DFT results

Li₂CuS₂ (space group No. 115), P4̄m2 ordering, 33% unlike pairs by vdW-DF2 -> energy difference ΔE with respect to the P4̄m2 arrangement having 67% dissimilar-atom pairs 76.40 meV/atom